Simulation summary

| Formula | Case | Functional | Remark | Result |
|---|---|---|---|---|
| fluorinated monoclinic HfO2(001), with 7.6 bridging F per nm² | recoil ejection of HfF2 from the surface, kick along the outward normal to the group HfF2 as a whole with ligands that it shared with its neighbours, which has 4 Hf-O and 2 F-Hf bonds to the surface and whose Hf lies 1.13 Å below the highest atom, 1.06 nm² cell at 0 K, one trajectory after a recoil of 15.49 eV, the departing fragment being the kicked atoms with any ligands that hung on them, less any that have broken away | r2SCAN molecular dynamics | may be off, as the trajectory didn't conserve energy well | force pulling the departing fragment back (at 171.31 fs) 1.57 eV/Å; force pulling the departing fragment back (at 219.21 fs) 1.18 eV/Å; force pulling the departing fragment back (at 284.89 fs) 2.26 eV/Å |
| molybdenum (110) (clean starting surface, added hydrogen coverage 10.7 nm⁻²) | recoil ejection of MoH from the surface, single trajectory, E_recoil = 8.915 eV, whole-group kick of MoH (shared ligands counted) outward along the normal, 10 Mo-Mo + 2 Mo-H + 2 H-Mo anchoring bonds, Mo depth 1.06 Å below the highest atom, 0.84 nm² cell at 0 K, departing fragment = kicked atoms + attached ligands − anything broken off | r2SCAN molecular dynamics | - | force pulling the departing fragment back (at 132.98 fs) 0.47 eV/Å; force pulling the departing fragment back (at 170.59 fs) -0.05 eV/Å; force pulling the departing fragment back (at 207.7 fs) 0.23 eV/Å |
| fluorinated α-Al2O3(0001) slab with 15.3 nm⁻² bridging F | recoil ejection of Al from the surface, kick along the outward normal to the Al atom, which has 6 Al-O bonds to the surface and lies 2.89 Å below the highest atom, 1.37 nm² cell at 0 K, one trajectory after a recoil of 16.96 eV, the departing fragment being the kicked atoms with any ligands that hung on them, less any that have broken away | r2SCAN molecular dynamics | - | force pulling the departing fragment back (at 50.58 fs) 3.24 eV/Å; force pulling the departing fragment back (at 80.56 fs) -0.54 eV/Å; force pulling the departing fragment back (at 107.56 fs) -1.46 eV/Å; force pulling the departing fragment back (at 128.56 fs) -0.05 eV/Å; force pulling the departing fragment back (at 143.55 fs) 1.61 eV/Å |